Relaxed structures from a DFT study of Au on B's site at the B core of the 90° Shockley partial in BAs (F-43m)

They can include metastable forms and reference structures, such as a clean host or a free molecule. Learned potentials proposed many of the starting structures, and made any amorphous part.

The defect in the dipole's cell (As288AuB287, charge -2), relaxed in r2SCAN:
576
Lattice="16.5858 -16.6472 0.0114 18.557 16.6472 -0.0169 0 0 13.5337" pbc="T T T"
As 17.32 -14.205 0.028
B 19.227 -13.489 0.023
As 13.286 -11.455 0.025
As 19.146 -11.421 0.016
B 15.238 -10.745 0.023
B 21.059 -10.696 0.008
As 9.287 -8.68 0.03
As 15.209 -8.664 0.02
As 21.034 -8.648 0.007
B 11.269 -7.976 0.013
B 17.165 -7.968 0.016
As 11.299 -5.872 0.006
As 17.19 -5.892 0.016
As 22.976 -5.932 0.001
B 24.913 -5.3 0.018
B 13.291 -5.191 0.016
B 19.148 -5.2 0.011
B 7.259 -5.126 0.046
As 24.94 -3.274 0.02
As 30.619 -3.192 0.019
As 13.386 -3.106 0.008
As 19.234 -3.127 0.013
B 26.846 -2.595 0.034
B 3.189 -2.422 0.041
B 15.384 -2.423 0.011
B 21.194 -2.441 0.006
As 21.365 -0.364 0
As 32.305 -0.373 0.018
As 15.579 -0.346 0.019
B 17.559 0.349 0.007
B 30.339 0.286 0.043
B 0.982 0.355 0.041
B 6.651 0.481 0.039
As 17.792 2.422 0.008
As 29.985 2.361 0.027
As 12.055 2.523 0.006
B 25.816 2.989 0.007
B 19.781 3.117 0.009
B 31.927 3.116 0.019
B 13.992 3.165 0
As 25.846 5.116 0.008
As 14.07 5.219 0.001
As 19.888 5.193 0.009
B 27.84 5.837 0.012
B 16.015 5.9 0.003
B 21.873 5.876 0.014
As 16.047 7.963 0.005
As 21.905 7.962 0.014
B 12.188 8.644 0.003
B 17.989 8.66 0.006
B 23.876 8.657 0.02
As 12.176 10.687 0.014
As 17.969 10.732 0.007
As 23.857 10.76 0.023
B 14.094 11.397 0
B 19.907 11.434 0.011
As 19.818 13.511 0.013
B 15.924 14.187 0.006
As 6.971 -3.029 0.097
Au 9.251 -2.209 0.051
As 2.976 -0.329 0.067
B 11.597 0.516 0.256
B 9.928 0.499 0.905
As 9.301 2.527 1.508
B 7.357 5.973 1.638
As 14.406 -14.221 1.719
B 16.329 -13.503 1.719
As 16.237 -11.432 1.713
As 22.029 -11.38 1.693
B 12.26 -10.796 1.717
B 18.17 -10.729 1.709
As 12.246 -8.69 1.715
As 18.139 -8.66 1.706
As 23.931 -8.645 1.674
B 8.295 -7.964 1.723
B 14.221 -7.981 1.715
B 20.078 -7.959 1.701
B 25.876 -8.004 1.691
As 25.876 -5.977 1.698
As 14.248 -5.889 1.718
As 20.098 -5.896 1.702
As 8.307 -5.835 1.725
B 27.795 -5.285 1.72
B 10.349 -5.246 1.742
B 16.226 -5.199 1.712
B 22.043 -5.219 1.694
As 22.111 -3.152 1.698
As 27.791 -3.24 1.732
As 16.316 -3.119 1.715
B 24.057 -2.498 1.701
B 29.686 -2.508 1.714
B 12.47 -2.416 1.729
B 18.295 -2.427 1.707
As 29.372 -0.471 1.713
As 24.172 -0.404 1.691
As 18.462 -0.35 1.71
B 14.688 0.35 1.721
B 20.441 0.341 1.696
B 33.235 0.342 1.701
As 26.743 2.283 1.731
As 14.893 2.429 1.696
As 20.732 2.41 1.701
As 3.625 2.465 1.709
B 28.873 2.963 1.709
B 16.857 3.121 1.7
B 22.771 3.077 1.701
B 5.495 3.219 1.689
B 11.164 3.276 1.666
As 28.829 5.104 1.705
As 16.96 5.194 1.696
As 22.855 5.165 1.704
As 11.195 5.291 1.679
B 24.861 5.825 1.713
B 13.134 5.927 1.688
B 18.924 5.89 1.699
As 24.88 7.949 1.709
As 13.152 7.969 1.693
As 18.961 7.965 1.7
B 15.084 8.658 1.694
B 20.92 8.661 1.704
As 15.064 10.716 1.695
As 20.9 10.744 1.707
B 16.987 11.422 1.698
B 22.85 11.461 1.717
As 16.906 13.491 1.696
B 18.816 14.201 1.703
As 18.612 16.293 1.703
As 10.502 -3.213 1.819
As 4.17 -3.097 1.768
B 6.087 -2.351 1.8
As 12.723 -0.319 1.756
B 26.181 0.26 1.786
B 3.95 0.389 1.771
As 6.007 -0.242 1.853
As 9.839 -0.284 3.003
B 8.339 3.275 3.237
B 9.45 -2.348 3.342
B 30.37 0.292 3.342
As 8.327 5.3 3.303
As 17.327 -14.204 3.411
B 19.233 -13.486 3.41
As 13.29 -11.458 3.407
As 19.149 -11.421 3.4
B 15.241 -10.747 3.405
B 21.066 -10.709 3.391
As 9.285 -8.696 3.414
As 15.212 -8.668 3.404
As 21.039 -8.656 3.389
B 11.273 -8.009 3.428
B 17.167 -7.97 3.399
B 22.97 -7.974 3.372
As 11.297 -5.922 3.433
As 17.193 -5.895 3.4
As 22.978 -5.934 3.382
B 24.919 -5.308 3.381
B 13.281 -5.19 3.422
B 19.15 -5.2 3.394
B 7.308 -5.113 3.419
As 24.936 -3.286 3.383
As 30.634 -3.197 3.396
As 13.377 -3.092 3.442
As 19.236 -3.128 3.395
As 7.289 -2.978 3.409
B 3.15 -2.431 3.437
B 15.381 -2.418 3.425
B 21.194 -2.443 3.39
As 21.345 -0.367 3.387
As 32.334 -0.371 3.392
As 2.958 -0.336 3.421
As 15.55 -0.34 3.445
B 23.296 0.293 3.377
B 0.989 0.357 3.401
B 11.778 0.378 3.419
B 17.548 0.351 3.42
As 17.792 2.424 3.396
As 23.714 2.352 3.413
As 29.992 2.362 3.384
As 12.019 2.465 3.359
As 6.457 2.565 3.386
B 25.821 2.984 3.443
B 13.969 3.133 3.382
B 19.783 3.118 3.393
B 31.934 3.115 3.387
As 25.845 5.11 3.425
As 14.058 5.201 3.38
As 19.891 5.195 3.391
B 27.84 5.827 3.402
B 16.007 5.888 3.386
B 21.878 5.88 3.393
B 10.249 5.962 3.365
As 10.253 7.989 3.377
As 16.042 7.954 3.385
As 21.912 7.971 3.394
B 12.191 8.647 3.384
B 17.985 8.653 3.391
B 23.89 8.671 3.397
As 12.183 10.687 3.391
As 17.964 10.725 3.39
As 23.884 10.784 3.398
B 14.101 11.394 3.392
B 19.899 11.427 3.397
As 19.798 13.503 3.405
B 15.937 14.187 3.39
B 26.839 -2.595 3.452
As 26.607 -0.59 3.656
B 6.911 0.565 3.678
B 8.562 0.539 4.375
As 24.283 -0.547 4.94
As 9.184 2.51 4.909
As 29.536 -0.405 5.048
B 11.123 3.169 5.045
B 7.368 5.959 5.021
As 14.402 -14.226 5.101
B 16.327 -13.508 5.103
As 16.236 -11.436 5.097
As 22.034 -11.382 5.086
B 12.291 -10.773 5.106
B 18.17 -10.732 5.092
As 12.269 -8.691 5.108
As 18.14 -8.663 5.089
As 23.938 -8.647 5.057
B 8.292 -7.973 5.104
B 14.233 -7.977 5.099
B 20.077 -7.963 5.081
B 25.875 -7.984 5.076
As 25.877 -5.951 5.084
As 14.261 -5.891 5.102
As 20.098 -5.904 5.082
As 8.293 -5.85 5.107
B 27.813 -5.301 5.099
B 10.287 -5.15 5.096
B 16.238 -5.199 5.095
B 22.041 -5.23 5.074
As 27.805 -3.269 5.116
As 22.105 -3.179 5.075
As 4.214 -3.12 5.102
As 16.339 -3.121 5.099
As 10.301 -3.027 5.093
B 24.043 -2.56 5.066
B 29.671 -2.503 5.08
B 6.157 -2.373 5.101
B 12.357 -2.362 5.129
B 18.315 -2.425 5.092
As 18.495 -0.349 5.098
B 20.47 0.346 5.085
B 33.265 0.341 5.079
B 3.84 0.373 5.123
B 14.574 0.366 5.143
As 26.995 2.33 5.127
As 14.88 2.436 5.086
As 20.732 2.417 5.087
As 3.631 2.463 5.088
B 16.854 3.121 5.084
B 22.753 3.093 5.086
B 28.964 3.074 5.092
B 5.513 3.221 5.085
As 11.172 5.23 5.052
As 16.959 5.196 5.081
As 22.849 5.177 5.087
As 28.884 5.161 5.09
B 13.117 5.899 5.069
B 18.925 5.887 5.083
B 24.849 5.85 5.095
As 13.144 7.95 5.072
As 18.961 7.963 5.083
As 24.874 7.959 5.091
B 15.082 8.639 5.076
B 20.921 8.656 5.086
As 15.069 10.695 5.074
As 20.901 10.738 5.086
B 16.988 11.416 5.082
B 22.854 11.444 5.089
As 16.913 13.488 5.082
B 18.821 14.199 5.094
As 18.647 16.294 5.088
As 5.792 -0.286 5.164
As 12.492 -0.27 5.23
B 27.569 0.29 5.218
As 8.673 -0.275 6.397
B 8.341 3.257 6.643
B 9.143 -2.337 6.689
As 21.441 -0.372 6.74
B 23.475 0.299 6.716
B 30.415 0.292 6.742
As 23.756 2.366 6.748
As 8.319 5.286 6.704
B 10.247 5.947 6.74
As 10.251 7.979 6.75
As 17.329 -14.206 6.796
B 19.236 -13.491 6.789
As 13.294 -11.461 6.796
As 19.153 -11.42 6.782
B 15.243 -10.747 6.791
B 21.066 -10.691 6.77
As 9.287 -8.683 6.797
As 15.216 -8.668 6.789
As 21.043 -8.64 6.77
B 11.266 -7.977 6.786
B 17.171 -7.968 6.783
B 22.979 -7.953 6.751
As 11.284 -5.869 6.776
As 17.2 -5.893 6.783
As 22.995 -5.906 6.765
B 24.94 -5.254 6.777
B 7.26 -5.169 6.798
B 13.28 -5.183 6.785
B 19.16 -5.197 6.777
As 24.977 -3.203 6.786
As 30.638 -3.22 6.761
As 7.192 -3.077 6.796
As 13.368 -3.094 6.78
As 19.257 -3.124 6.776
B 26.919 -2.586 6.829
B 3.212 -2.428 6.809
B 15.381 -2.417 6.779
B 21.221 -2.442 6.769
As 32.36 -0.377 6.766
As 2.99 -0.336 6.839
As 15.581 -0.341 6.789
B 1 0.353 6.815
B 6.737 0.398 6.831
B 17.568 0.351 6.78
As 17.795 2.424 6.777
As 29.999 2.365 6.788
As 6.485 2.494 6.763
As 12.06 2.549 6.779
B 25.833 3.01 6.776
B 19.787 3.116 6.779
B 31.941 3.114 6.786
B 13.996 3.177 6.769
As 25.852 5.128 6.774
As 14.073 5.228 6.767
As 19.89 5.192 6.777
B 27.845 5.84 6.777
B 16.017 5.905 6.771
B 21.875 5.873 6.781
As 16.049 7.965 6.772
As 21.906 7.96 6.781
B 12.192 8.634 6.765
B 17.992 8.661 6.774
B 23.877 8.655 6.785
As 12.185 10.67 6.774
As 17.972 10.731 6.775
As 23.86 10.753 6.785
B 14.103 11.376 6.76
B 19.911 11.432 6.78
As 19.832 13.508 6.782
B 15.935 14.178 6.768
As 27.223 -0.583 7.054
B 11.604 0.565 7.051
B 9.951 0.563 7.745
As 29.474 -0.553 8.339
As 9.32 2.546 8.276
As 22.033 -11.38 8.448
As 23.931 -8.637 8.435
B 10.294 -5.124 8.438
As 10.323 -3.001 8.354
B 12.419 -2.355 8.449
B 5.501 3.216 8.437
B 11.174 3.306 8.439
As 11.202 5.309 8.448
B 7.356 5.983 8.393
As 14.408 -14.224 8.487
B 16.331 -13.504 8.485
As 16.239 -11.433 8.48
B 12.263 -10.793 8.482
B 18.172 -10.728 8.473
As 12.248 -8.685 8.477
As 18.145 -8.658 8.471
B 8.297 -7.959 8.49
B 14.224 -7.978 8.478
B 20.084 -7.953 8.464
B 25.874 -7.997 8.453
As 25.875 -5.968 8.464
As 14.253 -5.885 8.476
As 20.109 -5.89 8.467
As 8.298 -5.831 8.486
B 27.811 -5.331 8.488
B 16.235 -5.196 8.472
B 22.057 -5.208 8.461
As 27.812 -3.312 8.518
As 4.242 -3.099 8.505
As 16.344 -3.115 8.464
As 22.135 -3.141 8.467
B 29.702 -2.579 8.459
B 24.086 -2.481 8.478
B 6.207 -2.358 8.53
B 18.321 -2.425 8.463
As 18.506 -0.351 8.467
As 24.262 -0.398 8.465
As 12.735 -0.282 8.523
B 20.514 0.34 8.457
B 33.232 0.339 8.468
B 3.955 0.381 8.535
B 14.699 0.366 8.488
As 26.747 2.314 8.508
As 14.9 2.442 8.463
As 20.754 2.41 8.464
As 3.631 2.462 8.471
B 28.875 2.976 8.473
B 16.863 3.128 8.467
B 22.792 3.071 8.468
As 28.833 5.115 8.47
As 16.964 5.2 8.464
As 22.863 5.164 8.469
B 24.865 5.835 8.48
B 13.14 5.936 8.457
B 18.927 5.893 8.467
As 13.157 7.972 8.461
As 18.964 7.969 8.468
As 24.882 7.957 8.476
B 15.087 8.659 8.463
B 20.925 8.664 8.471
As 15.067 10.714 8.464
As 20.909 10.748 8.473
B 16.989 11.42 8.465
B 22.865 11.46 8.479
As 16.908 13.487 8.461
B 18.816 14.199 8.466
As 18.611 16.29 8.472
As 6.016 -0.255 8.619
B 26.235 0.284 8.58
As 9.85 -0.223 9.779
B 8.325 3.31 9.98
B 21.064 -10.704 10.148
B 22.971 -7.97 10.137
As 11.286 -5.846 10.147
As 13.409 -3.072 10.139
B 15.404 -2.412 10.146
B 9.464 -2.29 10.055
As 32.279 -0.382 10.132
B 30.255 0.296 10.125
As 12.027 2.483 10.127
As 6.442 2.595 10.14
As 14.062 5.21 10.149
As 8.321 5.324 10.063
B 10.248 5.973 10.131
As 10.251 7.996 10.144
As 17.322 -14.205 10.175
B 19.228 -13.484 10.169
As 13.284 -11.459 10.172
As 19.147 -11.419 10.163
B 15.238 -10.749 10.169
As 9.287 -8.673 10.18
As 15.212 -8.668 10.168
As 21.039 -8.652 10.152
B 11.266 -7.963 10.161
B 17.168 -7.969 10.163
As 17.197 -5.893 10.162
As 22.981 -5.928 10.152
B 24.919 -5.295 10.152
B 13.286 -5.167 10.164
B 19.156 -5.197 10.159
B 7.316 -5.092 10.189
As 24.951 -3.266 10.166
As 30.628 -3.2 10.18
As 19.248 -3.124 10.159
As 7.314 -2.958 10.208
B 26.864 -2.6 10.198
B 3.168 -2.429 10.173
B 21.21 -2.438 10.16
As 21.405 -0.365 10.171
As 2.946 -0.336 10.178
As 15.573 -0.336 10.194
B 23.387 0.291 10.189
B 0.975 0.356 10.167
B 11.794 0.401 10.198
B 17.57 0.354 10.172
As 17.801 2.426 10.157
As 23.733 2.357 10.191
As 29.968 2.372 10.153
B 25.822 3.01 10.218
B 13.976 3.143 10.152
B 19.793 3.117 10.154
B 31.925 3.108 10.153
As 25.848 5.128 10.192
As 19.896 5.196 10.156
B 27.843 5.843 10.17
B 16.011 5.894 10.155
B 21.883 5.88 10.158
As 16.043 7.959 10.155
As 21.917 7.973 10.16
B 12.195 8.64 10.156
B 17.986 8.657 10.158
B 23.895 8.679 10.166
As 12.185 10.671 10.169
As 17.966 10.728 10.159
As 23.892 10.793 10.168
B 14.097 11.39 10.162
B 19.902 11.429 10.161
As 19.808 13.503 10.155
B 15.929 14.182 10.153
As 26.648 -0.586 10.35
B 6.876 0.6 10.401
B 8.518 0.627 11.061
As 10.522 -3.009 11.672
As 9.176 2.582 11.657
As 22.023 -11.366 11.847
As 23.933 -8.646 11.825
B 20.074 -7.965 11.848
B 25.872 -7.987 11.844
B 22.036 -5.23 11.845
B 10.324 -5.113 11.845
As 16.332 -3.12 11.85
B 12.477 -2.365 11.823
B 20.464 0.346 11.846
B 33.203 0.338 11.849
As 14.889 2.437 11.85
As 3.614 2.474 11.849
B 16.86 3.122 11.847
B 5.49 3.247 11.838
B 11.126 3.181 11.812
As 11.175 5.241 11.82
As 16.962 5.196 11.846
B 13.12 5.903 11.84
B 18.927 5.888 11.848
B 7.362 5.963 11.787
As 13.145 7.954 11.847
As 18.962 7.964 11.849
B 15.081 8.646 11.846
As 15.064 10.705 11.85
B 16.985 11.421 11.849
As 18.614 16.293 11.845
As 14.386 -14.226 11.869
B 16.318 -13.511 11.867
As 16.23 -11.437 11.863
B 12.284 -10.759 11.864
B 18.165 -10.734 11.857
As 12.262 -8.666 11.855
As 18.136 -8.663 11.856
B 14.23 -7.969 11.858
B 8.299 -7.941 11.878
As 25.87 -5.958 11.853
As 14.258 -5.883 11.854
As 20.094 -5.904 11.851
As 8.31 -5.796 11.881
B 27.804 -5.301 11.867
B 16.235 -5.197 11.854
As 27.786 -3.27 11.883
As 22.102 -3.175 11.852
As 4.182 -3.113 11.856
B 24.041 -2.56 11.859
B 29.648 -2.498 11.864
B 18.31 -2.425 11.85
B 6.097 -2.342 11.871
As 24.305 -0.538 11.878
As 29.458 -0.411 11.867
As 5.747 -0.253 11.901
As 18.495 -0.349 11.854
B 27.526 0.299 11.921
B 3.808 0.387 11.877
B 14.595 0.369 11.899
As 26.985 2.337 11.882
As 20.73 2.417 11.851
B 22.75 3.097 11.855
B 28.952 3.08 11.865
As 22.851 5.18 11.855
As 28.879 5.167 11.856
B 24.852 5.86 11.865
As 24.88 7.974 11.862
B 20.922 8.657 11.852
As 20.901 10.74 11.853
B 22.852 11.451 11.856
As 16.907 13.495 11.851
B 18.82 14.202 11.85
As 12.535 -0.276 11.977
As 8.518 -0.024 13.006
B 8.323 3.267 13.412
B 22.967 -7.971 13.523
As 26.622 -0.582 13.515
B 23.337 0.292 13.509
As 23.718 2.353 13.524
As 6.443 2.547 13.523
As 8.314 5.294 13.476
B 10.246 5.946 13.509
As 10.25 7.979 13.519
